First-principles data

Within HSE06 hybrid DFT, Cu2BeGeS4 in I-42m is found to have an E_g (HSE06) of 1.53 eV.
KBi in P4/mmm was studied in vdW-DF-cx, where its mean atomic volume equals 33 Å^3/atom.
cubic Ti₂CrFe in Fm3̄m was studied in r2SCAN meta-GGA (remark: the magnetic order is undecided), where its magnetization M equals 0.5 μ_B/atom.
CaGa2Te4 in I422 was studied in r2SCAN meta-GGA, where its calculated density equals 5.16 g/cc, its decomposition energy ΔE_d (compound minus competing phases) equals 47 meV/atom and its atomisation energy per atom equals 3.20 eV per atom.